Computed values

[r2SCAN] MoRuSi in Pnma: modulus of elasticity in shear = 85 GPa, Young's modulus (Y) = 230 GPa
[r2SCAN] Mg2PdPt in P4/mmm: modulus of elasticity in shear = 57 GPa, Young's modulus (Y) = 147 GPa
[PBE] ZrTaOsIr in Cmcm: modulus of elasticity in shear = 87 GPa, Young's modulus (Y) = 231 GPa
[r2SCAN] Co2CuAl3 in P-3m1: modulus of elasticity in shear = 92 GPa, Young's modulus (Y) = 232 GPa